Within WC, BaAg₂Sb₂ (barium silver antimonide) (I4/mmm) is found to have an average DOS within approximately ±0.4 eV of the Fermi level of 0.380 states/eV per atom.